unimolecular rate theory on ωB97M(2)//PBE0-D3(BJ) gives gaseous SiCl3OCH3 (10 Pa in 100 Pa of N2) (remark: the same calculation in ωB97M-V missed its lab check on main-group rates) a log10 of the total one-step unimolecular decomposition rate in s⁻¹ (100 °C) of -35.6, a log10 of the total one-step unimolecular decomposition rate in s⁻¹ (200 °C) of -25.4, a log10 of the total one-step unimolecular decomposition rate in s⁻¹ (300 °C) of -18.6, a log10 of the total one-step unimolecular decomposition rate in s⁻¹ (400 °C) of -13.5 and a temperature at which the total one-step unimolecular decomposition rate reaches 0.01 s⁻¹ of 780 °C.
unimolecular rate theory on ωB97M-V//PBE0-D3(BJ) predicts that gaseous RhO2 (10 Pa in 100 Pa of N2) (remark: this method missed its lab check on main-group rates; unsure, as CCSD(T) disagrees; spin-contaminated) has a log10 of the total one-step unimolecular decomposition rate in s⁻¹ (100 °C) of -28.6, a log10 of the total one-step unimolecular decomposition rate in s⁻¹ (200 °C) of -20.6, a log10 of the total one-step unimolecular decomposition rate in s⁻¹ (300 °C) of -15.5 and a log10 of the total one-step unimolecular decomposition rate in s⁻¹ (400 °C) of -11.9.